At the HSE06 hybrid DFT level, Fe on Ga's site next to a vacancy of N in wurtzite GaN [P63mc] (charge +1, spin 5/2, about Cs symmetry, nucleus: Ga with 4 N at 1.94 to 1.95 Å, 3.2 Å from the atom with the most spin) shows a quadrupole coupling eQVzz/h of ⁶⁹Ga of 3.86 MHz, a field-gradient asymmetry η of 0.81, a net spin on the atom (in its Voronoi cell) of 0.013 electrons, a net s spin on the atom (in its PAW sphere) of 0.003 electrons, a net p spin on the atom (in its PAW sphere) of 0.007 electrons and a net d spin on the atom (in its PAW sphere) of 0.004 electrons.